Simulation summary

rev-vdW-DF2 predicts that Hf(OMe)4 adsorbed on bare Co(0001) (molecular adsorbate, areal density 0.68 nm⁻²) has a shortest bond from adsorbate Hf to surface Co of 2.56 angstrom.

rev-vdW-DF2 gives the surface reaction MoHF5* + H* ⟶ MoF5* + H2* on the Mo(110) slab (remark: this method missed its lab check; only an estimate, as no saddle converged) an activation energy relative to the separately adsorbed reactants of 1.17 eV.

r2SCAN gives an In atom (bonded to 5 O; to 6 O without the defect; 2.38 Å from the defect) at an O vacancy (charge +2; the missing O was bonded to 2 In and 1 Zn; nearest metals In at 2.2 Å, In at 2.4 Å, Zn at 2.6 Å, Zn at 3.7 Å and Zn at 3.7 Å) in InGaZnO4 (amorphous, low density, 5.53 g/cm³) (remark: such values missed their lab check, which had only other elements; a learned potential made the glass) a ¹¹⁵In NMR quadrupolar coupling parameter C_Q of -241 MHz and an EFG asymmetry parameter η of 0.50.

HSE06 on r2SCAN+rVV10 geometries gives Mg-Ta co-doped wurtzite AlN with 25% Mg and 12.5% Ta on the cation sites ((0001) film, εxx = εyy = +2%, single SQS cell (Al30Mg12Ta6N48), lowest unconstrained switching pathway found, 48 f.u. switched) a theoretical energy band gap (at the transition state) of 2.95 eV.

HSE06 predicts that Pb on the Zr site (Pb_Zr) in ferroelectric orthorhombic ZrO2 (remark: this charge state isn't settled) has a minimum Pb–O interatomic distance in charge state +2 of 2.06 angstrom, an off-centre displacement of the Pb atom at charge +2 of 0.14 angstrom, a minimum Pb–O interatomic distance in charge state 0 of 2.09 angstrom, an off-centre displacement of the Pb atom at charge 0 of 0.05 angstrom, a minimum Pb–O interatomic distance in charge state -2 of 2.26 angstrom and an off-centre displacement of the Pb atom at charge -2 of 0.12 angstrom.

transition-state theory on rev-vdW-DF2//r2SCAN+rVV10 gives tetrakis(tert-butoxo)hafnium adsorbed on a full inhibitor layer of aniline (bound by aniline → C6H6N* + ½ H2; 1.9 per nm²), less one molecule per cell, on clean ruthenium (0001) surface (1.57 nm² supercell, gas pressure 10 Pa) (remark: not checked against measurements; with estimated vibrations) a log10 of the equilibrium fractional coverage by the intact molecule at 250 °C, ignoring reactions of -6.9.

RPBE gives interstitially dissolved B at the (114)[1-10] symmetric tilt boundary in C11b WSi2 (0.82 nm² per solute atom) (remark: not checked against measurements) a free-surface minus interface segregation energy per solute atom (Rice-Wang, negative = embrittling), with the most stable site on either fracture surface of -0.99 eV.

r2SCAN+rVV10 gives an O atom (bonded to O, and to 2 Cu of the surface; one of 2 alike) of intact adsorbed O2 on bare Cu(111) (coverage 1.14 per nm²) a length of the O–O bond of 1.50 angstrom, a shortest adsorbate–surface O–Cu distance of 1.91 angstrom, a distance from O to the farthest surface Cu atom bonded to it of 2.08 angstrom and a Δz above the uppermost heavy atom of the adsorbate-free surface of 1.5 angstrom.

PBEsol predicts that the band of the symmetric C-H stretch of CH3 bonded to Si (one mode per cell) at the reacting site before the step SiH2CH3* → SiH* + CH4(g) (at two bonded surface atoms (Si-SiH2CH3 and Si-H)) on otherwise H-covered Si(110) (1.3 nm² cell) has an average bond length for the stretching mode of 1.103 angstrom.

r2SCAN gives a Ga atom (neighbours O at 1.81, 1.83 and 1.87 Å; nearest metal Ga at 3.12 Å; 1.88 Å from the defect) with the most spin in its sphere at an O vacancy (charge +1; the missing O was bonded to 2 Ga and 1 Zn; nearest metals Ga at 1.9 Å, Zn at 1.9 Å, Ga at 1.9 Å, Ga at 3.1 Å and Ga at 3.3 Å) in amorphous multicomponent oxide with In, Ga and Zn cations in a mole ratio of 1:2:1 (remark: not checked against measurements; a learned potential made the glass; the structure isn't a minimum in HSE06; this method's Ga and In couplings were 30 to 70% too small in two measured radicals; the isotropic part lacks core polarization; this form is never the stable one in HSE06) an A_iso(⁶⁹Ga) of 887 MHz, a smallest-magnitude ⁶⁹Ga A-tensor principal value of 841 MHz, a ⁶⁹Ga HFC tensor principal value of intermediate magnitude of 841 MHz and a ⁶⁹Ga hyperfine principal value (largest in magnitude) of 979 MHz.

LDA gives perovskite SrTiO3 with 2 La for Sr and 1 Sr vacancy in 4 formula units (lowest arrangement found, stress-free, space group Amm2, pseudocubic axes a ≤ b ≤ c) (remark: the same calculation in PBEsol on the r2SCAN+rVV10 structure missed its lab check) an a-axis high-frequency permittivity ε∞ of 6.41, an ε∞ along b of 6.41 and a high-frequency relative permittivity parallel to the c axis of 6.32.

PBEsol on r2SCAN geometries gives antimony interstitial in hydrogenated silicon nitride glass (SiN:H), 20 at.% hydrogen (q = 0 e, averaged over the simulation cells) (remark: not checked against measurements; the glass is a bond-switching model; a lower path may be missing) an activation barrier for moving 10 Å from the ground-state site of 3.42 eV.